Task: estimate the HSEsol result for the (110) surface of chalcopyrite MgSiAs2 [I-42d] (4.2 Å film).
Answer: IP 5.81 eV